First-principles data

* boron nitride [F$\bar{4}$3m, #216], C-C pair (CB–CB), charge +1, spin 1/2, about Cs symmetry, nucleus: B with 4 N at 1.55 to 1.57 Å, 2.35 Å from the atom with the most spin, mean of 2 alike: HSE06 hybrid DFT (remark: in a test radical the isotropic part was over 25% off the all-electron value) isotropic ¹¹B hyperfine coupling a 19.1 MHz, axial ¹¹B hyperfine coupling b (A∥ = a + 2b) 1.56 MHz